Simulation summary

compound & symmetry & method & remark & magnetization M [μ_B/atom] \\
\hline
Cr$_3$AlB$_4$ & Pmmm, #47 & DFT (r2SCAN) & the magnetic order is undecided & 0.0 \\
BaLaSi2 & Cmcm & DFT (r2SCAN) & - & 0.0 \\